DFT results

## non-crystalline InGaZnO4, Zn atom (bonded to 5 O; 2.68 Å from the defect) at interstitial H (charge -1; as a hydroxyl; nearest metals Zn at 2.5 Å, Ga at 2.6 Å, Ga at 2.6 Å, Zn at 2.7 Å and In at 3.0 Å)
r2SCAN meta-GGA results
remark: such values missed their lab check; a learned potential made the glass; it may ionize in a larger cell; metals trap two of the electrons, and in HSE06 such forms are almost never as stable as charge +1; includes a lasting rearrangement of the glass
quadrupole coupling C_Q of ⁶⁷Zn: 16.4 MHz
field-gradient asymmetry η: 0.79